Simulation summary

## CoCu2 [I4/mmm], (001) surface, 22.5 Å film
DFT (PBE) results
surface energy σ: 1.49 J m⁻²

## Sn2ZrGeSi2N8 [Pm]
DFT (PBEsol) results
effective mass of electrons: 0.29 m_e

## Na2CdPb [F-43m], neutral Cd-on-Pb antisite, 32-atom cell
LAK results
N(E) within ~0.4 eV of EF: 0.172 states/eV per atom

## Cu2SrO3 [Pmmn], (100)-oriented surface, 4.0 Å thick film
r2SCAN meta-GGA results
remark: doubtful: the gap is so narrow that the bands may be crossed or inverted
calculated minimum direct band gap: 0.234 eV

## ZnRu2Si [P4/mmm], iron incorporated on the ruthenium sublattice (Fe_Ru), doped with 25% iron
DFT (PBEsol) results
N(E) within ~0.4 eV of EF: 0.763 states/eV per atom
spin polarization P close to the Fermi level: -41.02 %
total spin moment per cell: 1.86 Bohr magnetons
highest spin magnetic moment among all atomic sites: 1.457 Bohr magnetons

## Ga6PN5 [Cm]
HSE06@PBE results
calculated band gap Eg: 1.31 eV

## PtSi4 [P4/nbm], (101)-oriented surface, 7.3 Å thick film
BLYP results
remark: doubtful: it includes the strain energy of another functional's geometry
surface energy σ: 0.21 J m⁻²

## TiGeSi [Fdd2], (110)-oriented surface, 6.4 Å thick film
PET-OMAD-S (machine-learned potential) results
surface energy σ: 1.79 J m⁻²

## W2TiB6 [R-3m], neutral tungsten vacancy (V_W), 36-atom supercell, referenced to the pure elements
r2SCAN+SOC results
remark: doubtful: it includes the strain energy of another functional's geometry
E_form: -0.92 eV

## Mo3WTe8 [Imm2], neutral tellurium vacancy (V_Te) (site 3 of 4), 24-atom supercell, referenced to the pure elements
PET-OMAD-S (machine-learned potential) results
remark: doubtful: it includes the strain energy of another functional's geometry
E_form: 2.90 eV

## WNbS4 [P-6m2], neutral tungsten vacancy (V_W), 24-atom supercell, referenced to the pure elements
r2SCAN meta-GGA results
remark: doubtful: it includes the strain energy of another functional's geometry
E_form: 6.38 eV

## AlGaSb2 [P-4m2], (100)-oriented surface, 15.2 Å thick film
DFT (PBEsol) results
IP: 4.66 eV

## PbSn3O8 [Cmmm], (010) surface, 10.4 Å film
DFT (PBE) results
E_vac − E_CBM: 6.92 eV

## PtRbCsCl6 [F-43m]
MACE-MPA-0 (machine-learned potential) results
mean atomic volume: 32.6 Å³/atom

## delafossite CuLaO2 [R-3m], (11-20)-oriented surface, 5.7 Å thick film
PBE+U+D3(BJ) results
calculated band gap Eg: 2.26 eV

## cubic caesium hexafluoroaluminate
DFT-LDA results
remark: doubtful: it includes the strain energy of another functional's geometry
formation enthalpy: -3.39 eV per atom

## WNbSi4 [Cmmm], (100)-oriented surface, 4.6 Å thick film
vdW-DF-cx results
remark: doubtful: it includes the strain energy of another functional's geometry
surface energy σ: 2.51 J m⁻²

## δ-titanium(II) hydride, (111)-oriented surface, 17.9 Å thick film
DFT (PBEsol) results
N(E) within ~0.2 eV of EF: 0.671 states/eV per atom

## stolzite (lead tungsten oxide), (001)-oriented surface, 12.3 Å thick film
r2SCAN+SOC results
E_vac − E_CBM: 4.23 eV

## CuPt-ordered AlGaAs2, nickel incorporated on the aluminum sublattice (Ni_Al), 1 out of 7
DFT (PBEsol) results
remark: doubtful: the moment doesn't fit the electron count, so bands are partly filled on this k-mesh
total spin moment per cell: 2.251 Bohr magnetons
highest spin magnetic moment among all atomic sites: 0.858 Bohr magnetons

## NbTaSi4 [P2], tungsten incorporated on the niobium sublattice (W_Nb) (site 1 of 2), 1 out of 6
DFT (PBEsol) results
ΔE_sub: 0.86 eV

## Ta3Nb2C5 [C2/m], neutral Nb vacancy, 30-atom cell
rev-vdW-DF2 results
N(E) within ~0.4 eV of EF: 0.281 states/eV per atom

## L10 GaTi, (110)-oriented surface, 9.8 Å thick film
DFT (PBE) results
remark: doubtful: it includes the strain energy of another functional's geometry
surface energy σ: 1.36 J m⁻²

## SnTe2 [I41/amd], neutral Cu interstitial, 24-atom cell
rev-vdW-DF2 results
N(E) within ~0.4 eV of EF: 0.645 states/eV per atom

## trigermanium tetranitride [I-43d], sulfur incorporated on the nitrogen sublattice (S_N), 1 out of 16
DFT (PBE) results
length of lattice vector a: 7.021 Å
average distance from the impurity site to the 3 nearest atoms: 2.270 Å
relative change in volume per atom: 5.465 %

## aluminium nitride, (11-20)-oriented surface, 6.3 Å thick film
HSE03 results
calculated minimum direct band gap: 3.745 eV
lab value: bulk AlN (wurtzite, P63mc): band gap 5.9 eV (300 K)

## AlNb4TiC2 [P-6m2], (11-20)-oriented surface, 6.1 Å thick film
DFT (PBEsol) results
nearest-neighbor distance averaged over all atoms: 2.254 Å
film thickness (nucleus to nucleus): 4.533 Å
smallest interatomic separation: 2.043 Å

## HfTiO4 [Pmc21]
DFT-LDA results
calculated largest energy gap near the Fermi level: 2.570 eV
calculated E_gap (HOMO-LUMO): 2.570 eV
lab value: HfTiO4 (orthorhombic, Pbcn): optical gap 3.42 eV (film, annealed, indirect allowed transition, XPS Hf:Ti 0.38:0.62, optical absorption)

## zircon-type yttrium orthoarsenate [I4_1/amd], neutral yttrium self-interstitial (Y_i), 36-atom simulation cell
DFT (PBEsol) results
maximum host-atom displacement: 0.769 Å

## W3GeSi5 [Fmm2]
r2SCAN+SOC results
N(E) within ~0.4 eV of EF: 0.116 states/eV per atom

## GaAl2BAs4 [P-42m]
DFT (PBEsol) results
density: 4.437 g/cc
nearest-neighbor distance averaged over all atoms: 2.259 Å
length of lattice vector a: 5.443 Å
unit-cell parameter c: 5.485 Å
average distance from Al to its 4 nearest neighbors: 2.442 Å
average distance from B to its 4 nearest neighbors: 2.149 Å

## Zn4SSe2Te [P3m1], (11-20)-oriented surface, 10.0 Å thick film
r2SCAN+rVV10 results
surface energy σ: 0.41 J m⁻²